Computed values

monoclinic La₂Au₂Zn (No. 12) was studied in DFT (r2SCAN), where its Re(ε) at 633 nm equals -9.8 and its imaginary permittivity ε″ at 633 nm equals 14.